Simulation summary

formula, symmetry, method, ωp [eV], Fermi velocity vF (rms) [×10⁵ m/s], product of resistivity and mean free path [×10⁻¹⁶ Ω m²], "ħω_p,min [eV]", largest principal value of ωp [eV], ρ0λ along the best axis [×10⁻¹⁶ Ω m²]
HfPd7P2, I4/mmm, DFT-r2SCAN, 3.81, 4.89, 17.6, 2.87, 4.20, 14.1
K6InSn2, R-3m, DFT-r2SCAN, 2.09, 4.68, 56.2, 1.07, 3.29, 25.1
LaMgCu10, Pmmm, DFT-r2SCAN, 4.61, 5.53, 13.7, 3.93, 5.68, 9.79
SrCo2GaN, Cmcm, DFT-r2SCAN, 2.57, 2.53, 20.7, 2.22, 2.76, 16.5
Sr2CaAu4Zn3, P-4m2, DFT-r2SCAN, 4.10, 5.53, 17.6, 3.46, 4.39, 15.4
HfMnRh2, P4/mmm, DFT-r2SCAN, 3.97, 6.10, 20.7, 3.36, 4.96, 12.5
Ce5Ir4, Pnma, DFT-r2SCAN, 1.24, 0.94, 36.1, 1.19, 1.30, 34.0
Ni6Sb, R-3m, DFT-r2SCAN, 3.75, 2.68, 10.8, 2.74, 4.17, 8.88